DFT results

clean Co(0001), surface Co atom (bonded to 9 Co, and to Ti of the adsorbate; level with the adsorbate-free surface's top heavy atom; one of 2 alike) beside the adsorbed product of the step Ti(NMe2)4 → Ti(NMe2)3* + NMe2*, 1.19 nm⁻² coverage; RPBE ΔSCF on r2SCAN+rVV10 geometries (remark: its lab check passed, but had no case like this; its calibration, in a metal, may not carry over; the product may have lower forms; about the mean of a spin-split line); Co 2p3/2 core-level binding energy relative to E$_F$ (calibrated against one experimental peak) 778.23 eV